Computed values

B2 YRh in Pm$\bar{3}$m, cubic, (111) slab, half a layer of Rh termination above Y by r2SCAN -> azimuthally averaged tensile surface stress 2.2 N/m